MnNb₂Se₆ (No. 12) by HISS (remark: not the ground state) => computed band gap 0.00 eV